Q: What does r²SCAN give for Sc3Pd2In3 (P-62m)?
A: The interband ε2 (0.5 eV) is 54, the interband ε2 (0.75 eV) is 40, the interband ε2 (1 eV) is 44, the interband ε2 (1.25 eV) is 33, the interband ε2 (1.5 eV) is 28 and the interband ε2 (2 eV) is 17.

Task: estimate the r2SCAN+rVV10 result for hexagonal ScTe (P-6m2, no. 187).
Answer: interband ε2 (0.5 eV) 1.8, interband ε2 (0.75 eV) 4.4, interband ε2 (1 eV) 8.8, interband ε2 (1.25 eV) 12, interband ε2 (1.5 eV) 9.5 and interband ε2 (2 eV) 7.5